Calculations on a sheet of PtS2 (space group P-3m1) (4 layers) with r2SCAN+rVV10 yield an electron affinity χ of 5.00 eV.

With r2SCAN+rVV10, we obtain for monoclinic PbGeO2 (space group Pc, monoclinic) (remark: doubtful: it includes the strain energy of another functional's geometry) a ΔHf of -1.38 eV atom⁻¹.

Calculations on the (110) surface of orthorhombic Ge2N2O (space group Imm2, orthorhombic) (11.8 Å film) with PBE yield an avg. NN distance rNN of 1.801 angstrom, a film thickness t from the outermost nuclear positions of 10.08 angstrom and a shortest interatomic distance of 1.749 angstrom.

With LDA, we obtain for a neutral Au antisite on the In site (Au_In) (4-fold site) in hexagonal RbAu4In6 (space group P-6m2, hexagonal) (33-atom cell) (remark: doubtful) a DOS near EF (about ±0.4 eV) of 0.328 states/eV per atom.

With HSE06@PBE, we obtain for the (010) surface of monoclinic AlGaAs2 (space group Cm, monoclinic) (9.9 Å film) a computed band gap of 2.01 eV.

When Co (Fm-3m) is measured, the mean surface energy is 2.282 J/m² (high temperature, near melting point). With MEAM (force field), we obtain for the (110) surface of Co (space group Fm-3m) (6.1 Å film) an E_surf of 2.25 J/m2.

With r2SCAN, we obtain for a neutral O vacancy defect (v_O) (site 4 of 4) in tohdite (HAl5O8) (28-atom cell) a mean outward relaxation of the nearest neighbours around the defect of -0.058 angstrom and a max. displacement of host atoms of 0.183 angstrom.

Calculations on a freestanding sheet of 2H-tin disulfide (1 layer) with PET-OMat-S+D3(BJ) (machine-learned potential) yield a ΔHf of -0.47 eV atom⁻¹.

Calculations on Ti2CuAl (space group P4/mmm) with PET-MAD-S 1.6 (machine-learned potential) yield a ΔHf of -0.25 eV atom⁻¹.

With LDA, we obtain for a (100)-oriented film of ZrGa3 (about 10 Å thick, with Si for the outermost Ga) a DOS near EF (about ±0.2 eV) of 0.287 states/eV per atom.

Calculations on a Si substitutional on N (Si_N) (next to 6 Al) in cubic ScAl3N4 (space group Pm-3m, cubic) (1 in 16) with PBE yield a total spin moment ms of the cell of 0.999 μ_B and a largest local spin magnetic moment μ_spin of 0.154 μ_B.

With rev-vdW-DF2, we obtain for a P substitutional on Se (P_Se) (next to 3 Ge) in monoclinic SnGe3Se3Te (space group Pm, monoclinic) (16.7% P) a lattice parameter a of 4.646 angstrom, a lattice parameter b of 3.905 angstrom, a cell parameter along the c axis of 11.04 angstrom, an average bond length at the dopant site (3 nearest neighbors) of 2.458 angstrom and a per-atom volume change ΔV/V0 of -2.744 %.

With PBE, we obtain for an In substitutional on Zn (In_Zn) (site 4 of 4) in trigonal MgCdZn4O6 (space group P3m1, trigonal) (1 in 12) a lattice parameter a of 3.348 angstrom, a cell parameter along the c axis of 16.38 angstrom, an average bond length at the dopant site (4 nearest neighbors) of 2.108 angstrom and a per-atom volume change ΔV/V0 of 2.056 %.

With HSE03, we obtain for the (11-20) surface of rhombohedral RbAsF6 (rubidium hexafluoroarsenate) (space group R-3, rhombohedral) (7.8 Å film) an ionisation energy of 11.09 eV.

With PBE, we obtain for a neutral As vacancy defect (v_As) in rhombohedral GaAlNAs (space group R3m, rhombohedral) (28-atom cell) a DOS near EF (about ±0.4 eV) of 0.133 states/eV per atom.

Calculations on cubic YSn3 (space group Pm-3m, cubic) with LDA yield a volume per atom of 24.4 A^3/atom.

With r2SCAN, we obtain for a neutral N vacancy defect (v_N) (5-fold site) in tetragonal Ca3BN3 (space group P4/mmm, tetragonal) (28-atom cell) (remark: doubtful) a total spin moment ms of the cell of 1 μ_B.

Calculations on a neutral As vacancy defect (v_As) in Nb2CAs MAX phase (space group P63/mmc, hexagonal) (32-atom cell, from the pure elements) with vdW-DF-cx (remark: doubtful: it includes the strain energy of another functional's geometry) yield an E_form of 2.75 eV.

When TiO2 (anatase, I41/amd) is measured, the mean surface energy is 0.7 J/m². Calculations on the (110) surface of anatase (titanium dioxide) (6.6 Å film) with Buckingham (force field) yield an E_surf of 2.22 J/m2.

Calculations on a neutral N vacancy defect (v_N) (site 2 of 6) in trigonal In3Ga2AlN6 (space group P3m1, trigonal) (36-atom cell, from the pure elements) with PBEsol (remark: doubtful: it includes the strain energy of another functional's geometry) yield an E_form of 1.39 eV.

With PBE+D3(BJ), we obtain for a neutral Mo vacancy defect (v_Mo) (next to 6 S) in hexagonal MoSSe (space group P-6m2, hexagonal) (24-atom cell) (remark: doubtful: the moment doesn't fit the electron count, so bands are partly filled on this k-mesh) a total spin moment ms of the cell of 1.809 μ_B and a largest local spin magnetic moment μ_spin of 0.259 μ_B.

Calculations on monoclinic Ga3AlP2As2 (space group Cm, monoclinic) with PBE yield a lattice parameter a of 13.19 angstrom, a lattice parameter b of 3.977 angstrom, a cell parameter along the c axis of 6.883 angstrom, a ρ of 4.183 g cm⁻³, an avg. NN distance rNN of 2.412 angstrom and a cell angle beta (conventional cell) of 100.0 degrees.

With LDA, we obtain for the (100) surface of monoclinic TiTaSi4 (space group C2/m, monoclinic) (20.4 Å film) a computed band gap of 0.00 eV.

Calculations on hexagonal CsRbZn2Br6 (space group P-6m2, hexagonal) with PBEsol yield a Voigt–Reuss–Hill shear modulus of 4.74 GPa, an isotropic Young's modulus in the Voigt–Reuss–Hill (VRH) scheme of 12.95 GPa, a maximum zone-centre vibrational frequency of the computational cell of 197.4 cm⁻¹, a mixing enthalpy with respect to P63/mmc CsZnBr3 and P63/mmc RbZnBr3 of 0.747 meV per atom and a Poisson's ratio (Voigt–Reuss–Hill average) of 0.366.

Calculations on trigonal Sn3Ge4Si5 (space group P3m1, trigonal) with PBEsol yield a lattice parameter a of 4.074 angstrom and a cell parameter along the c axis of 20.26 angstrom.

Calculations on rhombohedral HfTa (space group R-3m, rhombohedral) with PBEsol yield a DOS near EF (about ±0.2 eV) of 1.352 states/eV per atom and an average electron speed at the Fermi level of 5.102 10⁵ m/s.

With LDA, we obtain for Nb substituting for Ta in HfTaSe4 (space group P-3m1) (1 in 4) (remark: doubtful: it includes the strain energy of another functional's geometry) an energy of substitution of -0.27 eV.

Calculations on the (010) surface of monoclinic SnGe4Se2Te3 (space group Cm, monoclinic) (4.1 Å film) with PBE yield an electron affinity χ of 3.87 eV.

With r2SCAN, we obtain for trigonal GaAlBi2 (space group P3m1, trigonal) a lowest ω_opt(Γ) (< 0 if imaginary) of 30.45 cm⁻¹.

With LDA, we obtain for the (110) surface of Heusler LiPd2Ge (8.5 Å film) (remark: doubtful: it includes the strain energy of another functional's geometry) an E_surf of 1.12 J/m2.

With HSE06@PBE, we obtain for the (010) surface of monoclinic BaSeO3 (barium selenite) (space group P21/m, monoclinic) (5.6 Å film) a computed minimum direct energy gap of 5.822 eV.

Calculations on the (11-20) surface of trigonal CaBe2As2 (space group P-3m1, trigonal) (7.7 Å film) with r2SCAN yield an avg. NN distance rNN of 2.368 angstrom, a film thickness t from the outermost nuclear positions of 5.975 angstrom and a shortest interatomic distance of 2.180 angstrom.